## α-quartz GeO2, B substitutional on O (B_O)
DD-RSH-CAM results
nearest-neighbour distance d_NN of B (neighbour: Ge), charge -3: 1.88 Å
off-centre displacement of the B atom at charge -3: 0.36 Å